SrAgVO4 [No. 11], (001) slab, terminated by O over Ag and V by DFT (r2SCAN) => perpendicular relaxation of the outermost oxygen atoms away from the slab's central plane 0.02 Å
HfZr3O [No. 221], (100) slab, terminated by HfZr over Zr2O and, on the other side, terminated by Zr2O over HfZr by DFT (r2SCAN) => averaged surface energy E_surf 1.64 J m-2, azimuthally averaged mean surface stress (tensile > 0) 2.6 N/m
Ba4La3F17 [P1], Mg on La's site, site 1a at 0.34 0.21 0.91 by r²SCAN with HSE06 band edges => zero-phonon energy for electron capture at a centre of charge 0 7.28 eV, Franck–Condon shift for electron capture at charge 0 2.78 eV, mean phonon energy of the q → q − 1 electron-capture transition with q = 0 52 meV, HR factor S, lower limit (e⁻ capture, charge state 0) 52.9, classical electron capture barrier for charge state 0 1.82 eV, luminescence band maximum for radiative capture of an electron by the defect with charge 0 4.50 eV
CuAu-I ordered In0.5Ga0.5As, Sn_{In}-V_{Ga} pair, long-range-ordered alloy by hybrid DFT (HSE06) (remark: Sn_In–v_Ga can rearrange into a lower defect; v_Ga can rearrange into a lower defect) => binding energy of the complex (> 0 is attractive) for Sn_{In}^{+} + V_{Ga}^{2-} → (Sn_{In}-V_{Ga})^{-} 0.61 eV, binding energy of the complex (> 0 is attractive) for Sn_{In}^{+} + V_{Ga}^{3-} → (Sn_{In}-V_{Ga})^{2-} 0.82 eV
AuCl [No. 141], point defect O_{Cl}, chemical potential limit: equilibrium with host decomposition phases by r²SCAN+rVV10 with HSE06 band edges => defect formation energy ΔHD,q (q = +1, EF = EV) 2.66 eV, defect formation energy ΔHD,q (q = 0, EF = EV) 1.84 eV, defect formation energy ΔHD,q (q = -1, EF = EV) 2.75 eV
Hf3Te2 [I4/mmm], dilute Ta solute by r²SCAN+rVV10 (remark: it replaces Hf) => enthalpy of solution at saturation -0.02 eV, solute relaxation volume -2.9 Å³ per solute atom
Ac3Si2S8I [C2/c], interstitial H, in the growth that favours it most by r²SCAN+rVV10 with HSE06 band edges => defect formation energy ΔHD,q (q = +1, EF = EV) -0.40 eV, defect formation energy ΔHD,q (q = -1, EF = EV) 4.51 eV
CaTa2O(P4O13)(P2O7) [No. 12], point defect Gd_{Ca} by r²SCAN with HSE06 band edges (remark: further charges may be stable) => ZPL energy for hole capture by the 0 charge state 3.83 eV, reorganization energy for hole capture by the q = 0 defect 0.85 eV, average vibrational quantum for hole capture by a center of charge 0 123 meV, lower bound on the Huang–Rhys factor S for hole capture in charge state 0 6.9, classical activation energy for non-radiative capture of a hole by the defect with charge 0 2.61 eV, PL peak position for radiative hole capture by the 0 charge state 2.98 eV
PrCrB4 [Pbam], (110) surface, ending in PrB over B by DFT (r2SCAN) => specific surface energy 2.38 J m-2
ordered RbZnAs0.5P0.5 [No. 187], point defect Li_{Zn}, 1c site (1/3, 2/3, 0), most favorable growth conditions for the defect by r²SCAN+rVV10 with HSE06 band edges => defect formation energy ΔHD,q (q = 0, EF = EV) 0.86 eV, defect formation energy ΔHD,q (q = -1, EF = EV) 0.91 eV
Nb2Rh2GaSb [I-42d], (001) surface, ending in half a plane of Rh over Nb2GaSb, from the bulk band edges by DFT (r2SCAN) => EA 3.86 eV
Ga3Al2P3S3 [No. 25], point defect V_{P}, 1c (0.5, 0, 0.74) by r²SCAN with HSE06 band edges (remark: further charges may be stable) => free-to-bound emission linewidth at room temperature (electron capture in charge state 0) 0.41 eV
monoclinic HfMo2O8 [No. 15], point defect H_{i} by hybrid DFT (HSE06) => transition level ε(+/0) measured from the VBM 3.17 eV, donor ionization energy (+/0) 1.21 eV
luzonite-type InGa3P4 [P-43m], (100) surface, ending in half a plane of Ga over 2 P, from the bulk band edges by hybrid DFT (HSE06) => ionisation energy 5.32 eV
Ti9O17 [No. 2], (001) slab, terminated by O over Ti2O, from the bulk band edges by r²SCAN+U => EA 3.53 eV
GaAl3N4 [Cm], (10-1) surface, ending in GaAlN2 over Al2N2, from the bulk band edges by DFT (r2SCAN) => EA 2.06 eV
LiNbO2 [No. 160], point defect C_{O}, 3a site (0, 0, 0.59), most favorable growth conditions for the defect by r²SCAN with HSE06 band edges (remark: further charges may be stable) => E_form (EF at midgap) 1.91 eV
Zr2FePdBi2 [No. 122], (101) slab, terminated by half a plane of ZrBi over Pd, from the bulk band edges by hybrid DFT (HSE06) => ionisation energy 4.05 eV
Na2ThF6 [P321], (10-10) surface, ending in F over Na, from the bulk band edges by DFT (r2SCAN) => EA 0.98 eV
Sc2S3 [No. 70] by r²SCAN with HSE06 band edges => p-type pinning energy E_pin(p) − E_VBM 0.70 eV, depth of the n-type pinning level below EC -0.72 eV
AgCuCdGeSe4 [No. 82], point defect Cd_{Ag} by r²SCAN+rVV10 with HSE06 band edges => transition level ε(+/0) measured from the VBM 0.81 eV, donor ionization energy (+/0) 0.01 eV
Ag2CdZn3Ga2S8 [P1], Ga vacancy, site 1a at 0.49 0.34 1.0 by r²SCAN with HSE06 band edges => transition level ε(-/2-) measured from the VBM 1.71 eV, transition level ε(-/2-) measured down from the CBM 0.95 eV, transition level ε(2-/3-) measured from the VBM 1.94 eV, transition level ε(2-/3-) measured down from the CBM 0.72 eV
InAsSe3 [C2/m], Sn on In's site, in the growth that favours it most by r²SCAN+rVV10 with HSE06 band edges => defect formation energy ΔHD,q (q = +1, EF = EV) -0.27 eV, defect formation energy ΔHD,q (q = -1, EF = EV) 1.27 eV
YCo2AsN [No. 63], (001) slab, terminated by YAs over Co by DFT (r2SCAN) => vacuum work function 3.56 eV